Crystal  System  Method  Remark  Energy released on adsorbing a free atom from vacuum (positive if exothermic) [eV]
single Ru adatom on a free monolayer of MoS2, with one top S in 16 missing  adsorption only, no surface reaction  PBEsol  the same calculation in r2SCAN+rVV10 missed its lab check  5.43